Q: What does GGA-PBEsol give for B19 VPt (+3% uniaxial deformation along [001]) (remark: without LO-TO splitting)?
A: The highest phonon wavenumber at q = 0 (without LO–TO splitting) is 244 1/cm.

Q: What does GFN1-xTB (tight binding) give for B$_2$NP [Pmn2$_1$] (remark: without LO-TO splitting)?
A: The highest phonon wavenumber at q = 0 (without LO–TO splitting) is 962 1/cm.

Task: estimate the MACE-MPA-0 (machine-learned potential) result for Ta$_2$AlCo$_5$ [C222] (-1.2% uniaxial deformation along [100]) (remark: without LO-TO splitting).
Answer: highest phonon wavenumber at q = 0 (without LO–TO splitting) 324 1/cm

Task: estimate the MACE-MPA-0 (machine-learned potential) result for AgCu$_2$AsSe$_4$ [I$\bar{4}$2m] (remark: without LO-TO splitting).
Answer: highest phonon wavenumber at q = 0 (without LO–TO splitting) 220 1/cm

Q: What does PET-OMAD-S (machine-learned potential) give for Zn$_6$SSe$_2$Te$_3$ [P3m1] (remark: without LO-TO splitting)?
A: The highest phonon wavenumber at q = 0 (without LO–TO splitting) is 304 1/cm.

Q: What does GGA-PBEsol give for InAl2P3 [I-4m2] (remark: without LO-TO splitting)?
A: The highest phonon wavenumber at q = 0 (without LO–TO splitting) is 428 1/cm.

Q: What does r2SCAN meta-GGA give for Hf$_2$SnTiO$_8$ [Cmm2] (remark: without LO-TO splitting)?
A: The highest phonon wavenumber at q = 0 (without LO–TO splitting) is 796 1/cm.

Task: estimate the DFT-LDA result for BaTa$_2$O$_6$ [P$\bar{3}$1m] (remark: without LO-TO splitting).
Answer: highest phonon wavenumber at q = 0 (without LO–TO splitting) 775 1/cm